{"formula": "Fm-3m ThSe(100) on P63/mmc Hf(10-11)", "xc": "r2SCAN+rVV10", "work of separation per unit area [J/m^2]": 2.16, "smallest cross-interface atomic separation [Å]": 2.80, "junction contact potential [eV]": -1.36}
{"formula": "Lu(0001) [P6₃/mmc] contact on BaHfN₂(001) [P4/nmm]", "xc": "r2SCAN+rVV10 with HSE06 band edges", "remark": "this method failed a lab check: a barrier's change between two metals on one substrate", "electron barrier height [eV]": 0.07, "hole barrier height [eV]": 2.07}
{"formula": "HfO₂ with a Ni₃Ga overlayer", "xc": "DFT (r2SCAN)", "remark": "a learned potential made the glass", "separated-electrode WF [eV]": 4.285, "unrelaxed work of separation [J/m^2]": 1.593}
{"formula": "Nb(110) on BeAl2O4(100) (olivine structure)", "xc": "r2SCAN+rVV10", "interfacial spacing d [Å]": 2.02}
{"formula": "film of AlGaAs₂(112) [P-4m2] [zincblende (110)] on Bi₂GeO₅(100) [Cmc2₁]", "xc": "r2SCAN+rVV10 with HSE06 band edges", "VBO (film relative to the substrate) [eV]": 2.75}
{"formula": "Sn(100)/B-type pentoxide-type Nb₂O₅(110) interface", "xc": "r2SCAN+rVV10", "remark": "this method failed a lab check: a work of adhesion's change between two substrates", "interface separation energy [J/m^2]": 0.58, "W_adh (upper limit 2 × metal surface energy) [J/m^2]": 0.58, "wetting angle [deg]": 92}
{"formula": "CoSi₂/AlGaN₂(10-10) Schottky contact", "xc": "r2SCAN with HSE06 band edges", "remark": "this method failed its lab check", "electron barrier height [eV]": 1.36, "hole barrier height [eV]": 2.82}
{"formula": "ScW on amorphous Al2O3", "xc": "DFT (r2SCAN)", "remark": "a learned potential made the glass", "separated-electrode WF [eV]": 3.080, "unrelaxed work of separation [J/m^2]": 3.892}
{"formula": "TaSe₃(001) [P2₁/m] on SmRh(110) [Pm-3m]", "xc": "r2SCAN+rVV10", "work of separation per unit area [J/m^2]": 1.99, "smallest cross-interface atomic separation [Å]": 2.43, "junction contact potential [eV]": 2.24}
{"formula": "ZrS₃ monolayer contacted by Ir(111)", "xc": "r2SCAN+rVV10", "remark": "the sheet didn't stay whole", "unrelaxed work of separation W_sep [J/m^2]": 2.279, "height of the monolayer above the substrate surface [Å]": 2.237, "contact work function [eV]": 5.628, "vacuum-level shift ΔE_vac upon sheet adsorption [eV]": -0.685}
{"formula": "interfacial arsenic impurity on silicon lattice sites, Sc₃Si₅(11-20) on Si(001)", "case": "1.12 x 10^14 cm^-2", "xc": "DFT (r2SCAN)", "remark": "an idealized interface; this method failed its lab check", "energy at the Si site in bulk Sc₃Si₅ relative to the main interface site [eV]": 0.41}
{"formula": "PtSSe on WS2", "xc": "r2SCAN+rVV10 with HSE06 band edges", "remark": "this method failed a lab check: barrier for holes", "VBO (bottom layer relative to the top layer) [eV]": 0.163}
{"formula": "P63/mmc C(0001) on P3121 Te(10-10)", "xc": "r2SCAN+rVV10 with HSE06 band edges", "remark": "this method failed a lab check: a barrier's change between two metals on one substrate", "electron barrier height [eV]": 0.31, "hole barrier height [eV]": 0.10}
{"formula": "FePt(001) [P4/mmm] on Li₃TaO₄(001) [C2/c]", "xc": "r2SCAN+rVV10", "smallest cross-interface atomic separation [Å]": 1.92, "interfacial dipole energy [eV]": 1.22}
{"formula": "Ta/N-terminated diamond(110) Schottky contact", "xc": "r2SCAN with HSE06 band edges", "remark": "this method failed its lab check", "electron barrier height [eV]": 2.58, "hole barrier height [eV]": 2.71}
{"formula": "film of CdS(100) [F-43m] on MgSiAs₂(001) [I-42d], lattice match 2", "xc": "hybrid DFT (HSE06)", "remark": "not checked against measurements", "VBO (film relative to the substrate) [eV]": -0.93, "CBO (film relative to the substrate) [eV]": -0.58}